crystal; case; functional; remark; Ga 1s binding energy shift without final-state effects, relative to the Ga average in the defect-free film [eV]; Ga 1s BE shift (initial state only, same atom, defective minus pristine) [eV]
a-InGaZnO₄ obtained at a quenching rate of 3 K ps⁻¹; "Ga atom (neighbours O at 1.87, 1.90 and 1.92 Å; H at 1.53 Å; nearest metal Ga at 2.96 Å; 1.53 Å from the defect) at an O vacancy holding one H (charge -1; as H on metal; the missing O was bonded to 3 Ga; nearest metals Ga at 1.9 Å, Ga at 2.4 Å, Ga at 2.5 Å, Ga at 2.7 Å and Zn at 3.4 Å)"; r2SCAN; "not checked against measurements; a learned potential made the glass; it may ionize in a larger cell; metals trap two of the electrons, and in HSE06 such forms are almost never as stable as charge +1; without the cell's charged background, about 0.2 eV higher per unit of positive charge; with the core hole its sign may differ"; 0.23; -0.09